First-principles data

α-cristobalite SiO2(101) with 4.9 single silanols per nm², gain peak (mostly the antisymmetric N-H stretch of NH2 bonded to N and Ru) in the infrared difference spectrum (after less before, reacting groups only, field normal to the surface, 20 cm-1 line width) of the step O-Ru(EtCp)* + N2H4 → O-Ru(NHNH2)* + EtCpH (earlier: Ru(EtCp)(dmpd) binds at O-H and loses dmpd as Hdmpd; dmpd = 2,4-dimethylpentadienyl), 1.6 nm² cell by r2SCAN+rVV10 (remark: not checked against measurements; the product may have lower forms) → infrared intensity per cell of a single line as high as the gain peak 12 km/mol